## cubic Ca₄As₂S [Fd3̄m, #227]
derived from HSE06, and from the study of self-trapping (r²SCAN+rVV10, with the carrier's self-interaction removed), with any spin-orbit correction results
calculated bandgap with any SOC correction, minus the depth of the hole polaron level: 0.97 eV

## triclinic TlGa₃₁O₄₈(101) [P1, #1]
r²SCAN results
surface energy per unit area: 1.28 J m⁻²